Relaxed structures from a DFT study of the gas-phase ligand exchange GeH(CH3)3 + Al(CH3)3 → Ge(CH3)4 + AlH(CH3)2

They can include metastable forms and fragments. Learned potentials proposed many of the starting structures.

The reactants' complex (1 Al, 6 C, 1 Ge and 19 H atoms, singlet), relaxed in ωB97X-D3(BJ):
27
pbc="F F F"
C -1.943 -0.396 1.179
H -1.513 -0.448 2.189
H -2.121 0.658 0.928
H -2.909 -0.925 1.18
Ge -0.763 -1.237 -0.112
H 0.636 -0.523 -0.101
C -1.447 -1.14 -1.927
H -0.712 -1.538 -2.641
H -2.368 -1.738 -2.006
H -1.677 -0.101 -2.2
C -0.348 -3.067 0.404
H 0.101 -3.096 1.408
H 0.353 -3.526 -0.308
H -1.27 -3.668 0.42
Al 1.127 1.356 0.107
C 0.9 1.521 2.054
H -0.128 1.77 2.363
H 1.555 2.324 2.438
H 1.198 0.601 2.588
C -0.183 2.203 -1.095
H 0.002 3.293 -1.111
H -0.088 1.856 -2.138
H -1.235 2.075 -0.79
C 2.924 0.983 -0.598
H 3.52 1.912 -0.639
H 2.901 0.576 -1.623
H 3.487 0.273 0.031
